r2SCAN gives tetragonal AgAl₃As₂Te₂ [P-4m2, No. 115] an E_form of -0.50 eV atom⁻¹.

r2SCAN gives orthorhombic LiIO₄ [Cmmm, No. 65] an E_form of -0.66 eV atom⁻¹.

r²SCAN+rVV10 gives trigonal Zr₂AlN [P-3m1, No. 164] an E_form of -1.12 eV atom⁻¹.

r2SCAN gives CaPdGe [P213] an E_form of -0.74 eV atom⁻¹.